Formula, Space group, Functional, Result
YTiPd6, P4/mmm, r2SCAN, ε2^inter(0.5 eV) 3.4; ε2^inter(0.75 eV) 8.3; ε2^inter(1 eV) 8.5; ε2^inter(1.25 eV) 21; ε2^inter(1.5 eV) 34; ε2^inter(2 eV) 40
YOAt, P4/nmm, r2SCAN+rVV10 shifted to the HSE06 gap, static index of refraction (electronic only) 2.26; high-frequency dielectric constant ε∞ 5.11; index of refraction n for 589 nm light 2.35; static electronic birefringence 0.151; optical anisotropy Δn (589 nm) 0.182; Abbe's number 19
Rh6Al5Si, Immm, r2SCAN, bare intraband plasma frequency ħω_p 5.12 eV; minimum unscreened plasma energy over polarizations 4.27 eV; lowest plasmon energy ħω_pl 20.34 eV; −ε1/ε2 at 633 nm 0.00; αs (opaque sample) 46 %; visible light transmission (VLT) through a 10 nm film 38 %
LaMg5Ge2, Immm, r2SCAN, La 5d partial density of states at the Fermi level per eV per La atom 0.96; La 4f partial density of states at the Fermi level per eV per La atom 0.069; Ge 4s partial density of states at the Fermi level per eV per Ge atom 0.043; Ge 4p partial density of states at the Fermi level per eV per Ge atom 0.12
La2CeP3, P-3m1, r2SCAN+rVV10, minimum Ce–P interatomic distance 2.96 Å; minimum La–P interatomic distance 3.01 Å
B19 WIr, Pmma, r2SCAN, ε2^inter(3 eV) 30; ε2^inter(5 eV) 19
WCrRh6, P4/mmm, r2SCAN, tungsten site moment 0.08 Bohr magnetons; chromium site moment 2.83 Bohr magnetons
BaNiRhSn2, I-4m2, r2SCAN, ratio of absorption cross-section to particle volume for a small sphere suspended in water at wavelengths of 400 to 700 nm 24 μm²/μm³; ratio of absorption cross-section to particle volume for a small sphere suspended in water at wavelengths of 700 to 1350 nm 10 μm²/μm³